| Formula | Symmetry | System | Functional | Remark | Result |
|---|---|---|---|---|---|
| silicon | - | zinc substitutional neighboring an interstitial fluorine atom (Zn(Si)–F(i)), charge 0, spin 1/2, about Cs symmetry, nucleus: Si with 3 Si at 2.32 to 2.34 Å and 1 Zn at 2.51 Å, with the most spin | HSE | the isotropic part lacks core polarization | ²⁹Si isotropic hyperfine coupling constant -91.1 MHz; ²⁹Si anisotropic HFCC A_aniso (A∥ = A_iso + 2A_aniso) -44.5 MHz |
| two-atom system of uncharged C and I in free space | - | spin treatment: unrestricted, state: lowest found | scalar-relativistic r2SCAN | - | net number of unpaired electrons at 1.8 Å 1; net number of unpaired electrons at 2 Å 1 |
| 4H-SiC(11-20) that is otherwise covered with H | - | reaction CH3* → CH2* + H* (decomposition of an adsorbed fragment; the group's H moves to a surface C atom that is bonded to its site) at two bonded surface atoms (Si-CH3 and bare C), surface cell area 1.07 nm² | r2SCAN+rVV10 | not checked against measurements | ΔE_rxn 0.02 eV |
| gas-phase reaction Fe(Me-amd)3 + H2O → Fe(OH)(Me-amd)2 + HMe-amd | - | Me-amd: N,N'-dimethylacetamidinato | transition-state theory on PBE0-D3(BJ) | not checked against measurements; the saddle lies below the separated products; a ground state's spin is unsure; the barrier from the reactants' complex may be much higher | lg(k′/s⁻¹) at 200 °C and 100 Pa coreactant partial pressure, pseudo-first-order 0.9; lg(k′/s⁻¹) at 300 °C and 100 Pa coreactant partial pressure, pseudo-first-order 1.0; lg(k′/s⁻¹) at 400 °C and 100 Pa coreactant partial pressure, pseudo-first-order 1.0 |
| rutile TiO2 supercell (8 formula units) containing 2 interstitial H plus 1 Pb substituting for Ti | - | lowest-energy configuration found, relaxed to zero stress, space group Cm | GGA-PBEsol | not checked against measurements | lowest zone-center optical phonon frequency of the 26-atom cell without LO-TO splitting 50 cm⁻¹; maximum optical phonon frequency at Γ (26-atom cell, LO–TO splitting neglected) 3486 cm⁻¹ |
| amorphous InGaZnO_x (In/Ga/Zn molar ratio 4/1/1) | - | Zn atom (bonded to 4 O; 2.43 Å from the defect) at interstitial H (charge +1; as a hydroxyl; nearest metals Zn at 2.4 Å, In at 2.5 Å, In at 2.6 Å, In at 2.7 Å and In at 2.7 Å) | LAK on r2SCAN geometries | such values missed their lab check; a learned potential made the glass | ⁶⁷Zn quadrupole coupling constant (C_Q) -17.9 MHz |
| molecular O2 interstitial defect in amorphous InZnO (In/Zn = 1/5) | - | mean across sites adjacent to voids | HISS | a learned potential made the glass; not checked against measurements, and a related check on crystals missed; the sites that gave a value needn't be typical | effective correlation energy U_eff 0.77 eV |
| OH-terminated α-cristobalite SiO2(101) with 4.9 OH nm⁻² as single silanols | - | reaction O-SiH(NMe2)2* + NH2 → O-SiH(NMe2)(NMeCH2)* + NH3 (hydrogen abstraction by a radical; following O-H* + SiH(NMe2)3 → O-SiH(NMe2)2* + HNMe2; the grafted Si is bonded to one O of the surface), 1.63 nm² surface cell | r2SCAN+rVV10 | not checked against measurements | ΔE from infinitely separated reactants to infinitely separated products -0.69 eV; net energy change for adsorption plus surface reaction, starting from separated reactants and excluding product desorption -0.86 eV; energy change on desorption of the product molecule (adsorbed → gas) 0.17 eV |
| elementary step *N2H4 → 2 *NH2 on Ru(0001) in the presence of 5.9 preadsorbed NH species per nm² | - | 1.02 nm² surface supercell | r2SCAN+rVV10//rev-vdW-DF2 | not checked against measurements; the layer rearranges into a lower form than its reference | ΔE of reaction with adsorbates at infinite separation -1.92 eV |
| loss of one H atom from adsorbed C2H5 to the Al/Rh-terminated RhAl(110) surface, leaving C2H4* and H* | - | - | harmonic transition-state theory on optB88-vdW//rev-vdW-DF2 | the same calculation in rev-vdW-DF2 missed its lab check on barriers | base-10 logarithm of the forward reaction rate constant in s⁻¹ at 200 °C 6.9; base-10 logarithm of the forward reaction rate constant in s⁻¹ at 300 °C 7.8; base-10 logarithm of the forward reaction rate constant in s⁻¹ at 400 °C 8.5; 300 °C reverse rate constant per site at unit coverages, log10(k/s⁻¹) 3.8 |
| abstraction MoOCl3(g) + H(g) → MoOCl2(g) + HCl(g) | - | - | ωB97M-V//ωB97X-D3(BJ) | this method missed its lab check on activation energies | TS enthalpy relative to isolated reactants (triplet surface, T = 298 K) 23.8 kJ/mol |
| O vacancy with added H near the amorphous HfO2/amorphous InGaZn4O7 interface | - | a-InGaZn4O7 side of interface 1, d = 6.7 Å | HSE | one site in one model; shallow levels aren't counted; the passivant doesn't stay bonded at the defect; includes a wider rearrangement of the stack; its depth differs with its charge | thermodynamically stable charge state for all Fermi levels in the gap of amorphous InGaZn4O7 3 e |
| wurtzite GaN with Ca on 8.33% of the cation sites and Zr on 8.33% of the cation sites | - | (0001) film at -2% biaxial strain, one quasi-random Ga40Ca4Zr4N48 cell | r2SCAN+rVV10 | not checked against measurements | kt² 1.5 % |
| m-HfO2 (-101) slab in vacuum (P21/c, 8 cation layers) | - | HCl adsorbed on both faces, 1 per 35 Å² on each | r2SCAN+rVV10 | not checked against measurements | percent change in the distance between cation planes 1 and 2 with respect to the bulk (counting inward from each surface and averaging the two) -5.4 %; percent change in the distance between cation planes 2 and 3 with respect to the bulk (counting inward from each surface and averaging the two) 3.5 %; percent change in the distance between cation planes 3 and 4 with respect to the bulk (counting inward from each surface and averaging the two) 0.3 %; percent change in the distance between cation planes 4 and 5 with respect to the bulk (counting inward from each surface and averaging the two) 0.0 % |
| gaseous isobutene | - | C atom (bonded to 3 C), isolated molecular species | r2SCAN+rVV10 | - | shortest C–C bond 1.33 angstrom; length of the longest carbon–carbon bond 1.50 angstrom |
| amorphous SiOCN containing 11 atomic percent hydrogen (modeled as Si40O40N18C10H14) | - | reaction Si-O + H2O → Si-OH + H-O of one molecule with one Si-O bond, after reaction at a typical Si–O bond with length 1.62 Å and Si–O–Si angle 120°, attacked Si initially having 3 O and 1 N neighbors, leaving O having 2 Si | r2SCAN+rVV10 | the glass is a bond-switching model; the attacked bond doesn't fully break | Bader charge on Si at the site of attack 3.22 e; atoms-in-molecules (AIM) net charge of the leaving oxygen -1.53 e; net Bader charge on the reacting molecule's O -1.41 e; Bader effective charge of the H atom that undergoes transfer 0.67 e |
| indium phosphide | - | indium vacancy (VIn), μ_tot(q = -2) = 1 μB, μ_tot(q = -3) = 0 μB | r²SCAN | from an extrapolated curve; such barriers missed their lab check, and real ones can be far lower | Marcus barrier for conduction-band electron capture by the -2 charge state 0.01 eV; Marcus-theory energy barrier to hole capture, initial charge -3 0.23 eV |
| reaction Ni(CH2CHCH2)(Cp)* + H* → Ni(CH2CHCH2)* + CpH* on Ni(111) | - | - | rev-vdW-DF2 | this method puts whole depositions too far uphill | ΔE of reaction with adsorbates at infinite separation -0.85 eV |
| Sn_Ga-F complex near the a-Al2O3/a-InGaZnO4 interface | - | a-InGaZnO4 side of interface 1, d = 2.5 Å | HSE | one site in one model; includes a wider rearrangement of the stack; not checked against measurements | defect passivation energy, F2 molecule reference, mid-gap Fermi level of amorphous InGaZnO4 (negative = energy released) -2.06 eV; reaction energy of passivation by HF with release of 1/2 H2, Fermi level at midgap of amorphous InGaZnO4 (negative = exothermic) 0.84 eV |
| the reaction TiH(CH3)Cl2* → Ti(CH3)Cl2* + H* on Al-terminated Al3Ti(110) | - | - | RPBE//rev-vdW-DF2 | - | activation energy from the adsorbed reactant 0.77 eV |
| clean (111) surface of copper | - | reaction HfCp(NMe2)3 → C11H22HfN3* + H* (by C-H scission; HfCp(NMe2)3 = (cyclopentadienyl)tris(dimethylamido)hafnium) at a full inhibitor layer of 2,2,6,6-tetramethyl-3,5-heptanedione (enol) (bound by Hthd → C11H19O2* + ½ H2; 1.3 per nm²), 1.48 nm² slab cell, gas phase at 10 Pa | transition-state theory on rev-vdW-DF2//r2SCAN+rVV10 | not checked against measurements; the inhibitors move aside, over an unknown barrier; with estimated vibrations | Arrhenius activation energy Ea with the adsorbed state as initial state, T = 250 °C 0.93 eV; log10 k_fwd (k_fwd in s⁻¹, adsorbed reactant) at 250 °C 3.8; log10 of the reaction probability at 250 °C -8.9 |
| non-crystalline In2O3 | - | In atom (bonded to 4 O and 1 H; to 4 O without the defect; 1.99 Å from the defect) at interstitial H (charge -1; as H on metal; nearest metals In at 1.8 Å, In at 2.0 Å, In at 2.8 Å, In at 3.2 Å and In at 3.3 Å) | r²SCAN | not checked against measurements; a learned potential made the glass; usually not the lowest form at this charge; without the cell's charged background, about 0.2 eV higher per unit of positive charge; with the core hole its sign may differ | initial-state In 1s core-level binding energy shift relative to the In average in the defect-free film 0.25 eV; In 1s binding energy shift in the initial-state approximation, relative to the same atom without the defect -0.11 eV |
| H absorbed interstitially just under the (100) surface of Rh | - | 1.7 H atoms/nm², lowest-energy site within 2.15 Å below the surface | BEEF-vdW on rescaled rev-vdW-DF2 geometries | the same calculation in rev-vdW-DF2 missed its lab check on pure metals | ΔE_abs for ½ H2(g) → H(abs) (exothermic negative) 0.49 eV; energy relative to the adsorbed state H* 0.79 eV |
| β-Si3N4 | P63/m | As on Si's site, charge +1, no free-carrier scattering, 1e20 defects/cm³ | r2SCAN + T-matrix and Boltzmann transport | this method missed its lab check on dopants that give free carriers; this method makes the pure crystal's conductivity far too high | average inverse relaxation time for phonon-defect scattering at 2 THz (mass term only) 0.41 ns⁻¹; average inverse relaxation time for phonon-defect scattering at 3 THz (mass term only) 3.3 ns⁻¹; average inverse relaxation time for phonon-defect scattering at 4 THz (mass term only) 10 ns⁻¹; average inverse relaxation time for phonon-defect scattering at 6 THz (mass term only) 95 ns⁻¹; average inverse relaxation time for phonon-defect scattering at 8 THz (mass term only) 79 ns⁻¹; average inverse relaxation time for phonon-defect scattering at 12 THz (mass term only) 52 ns⁻¹ |
| bilayer of H-WSTe (S-W-Te from the bottom) on WSe2 sliding from AbA BaB to AbA CbC stacking | - | stacking sequence read from the bottom up, capital letters denote anions, lattice-matched by strain | DFT-LDA | not checked against measurements | max. interlayer shear stress (initial stacking AbA BaB) 628 MPa |
| gas-phase dissociation MoMe(CO) → MoMe + CO | - | - | PBE0-D3(BJ)//ωB97X-D3(BJ) | not checked against measurements | energy required to break the bond at T = 0 K 1.06 eV |
| non-crystalline InGaZnO4 | - | O atom (neighbours Ga at 2.03 Å (which has 5 O), In at 2.04 Å (4 O), In at 2.22 Å (6 O); 2.34 Å from the defect) at an O vacancy (charge +2; the missing O was bonded to 2 In and 1 Ga; nearest metals In at 2.3 Å, In at 2.5 Å, Ga at 3.0 Å, In at 3.2 Å and Ga at 3.4 Å) | HSE06 ΔSCF on r2SCAN geometries | not checked against measurements; a learned potential made the glass; without the cell's charged background, about 0.2 eV higher per unit of positive charge | O 1s core-level shift (CLS) from the mean O binding energy in the pristine film 0.33 eV |
| dissociation of IrBr3⁻ into IrBr2⁻ and Br in the gas phase | - | - | ωB97M-V//ωB97X-D3(BJ) | not checked against measurements; a ground state's spin is unsure | energy of dissociation at 0 K 2.21 eV |
| m-Hf0.5Zr0.5O2 (110) slab in vacuum (P21/c, 8 cation layers) | - | layered Hf/Zr ordering, 3 adsorbed H2O per face, 38 Å² surface cell | r2SCAN+rVV10 | not checked against measurements; sensitive to the arrangement of H | mean bond length in cation plane 1 from the higher-E_vac surface 2.133 angstrom; mean bond length in cation plane 2 from the higher-E_vac surface 2.134 angstrom; mean bond length in cation plane 3 from the higher-E_vac surface 2.136 angstrom; mean bond length in cation plane 4 from the higher-E_vac surface 2.136 angstrom; mean bond length in cation plane 5 from the higher-E_vac surface 2.136 angstrom; mean bond length in cation plane 6 from the higher-E_vac surface 2.136 angstrom |
| hydrogen abstraction from CH3OH* by acac*, yielding CH3O* and Hacac*, on Mo(110) | - | Hacac: acetylacetone (enol), acac: acetylacetonate | RPBE//rev-vdW-DF2 | not checked against measurements | ΔE of reaction with adsorbates at infinite separation -0.03 eV |
| gas-phase reaction SiF3(StBu) → SiF3(SH) + Me2C=CH2 | - | - | ωB97M-V//PBE0-D3(BJ) | not checked against measurements | one-step activation enthalpy at 298 K 183.1 kJ/mol; one-step free-energy barrier, ΔG‡, at T = 298 K and p = 1 bar 177 kJ/mol; one-step free-energy barrier, ΔG‡, at T = 500 K and p = 1 bar 175 kJ/mol; one-step free-energy barrier, ΔG‡, at T = 700 K and p = 1 bar 172 kJ/mol |
| wurtzite AlN with La on 33.3% of the cation sites | - | (0001) film at -1% biaxial strain, one quasi-random Al32La16N48 cell, single domain | DFT-LDA | not checked against measurements | piezoelectric coefficient e33 1.18 C/m2; piezoelectric coefficient e31 -0.92 C/m2; piezoelectric coefficient e15 -0.92 C/m2; clamped-film piezoelectric coefficient e31,f -1.43 C/m2 |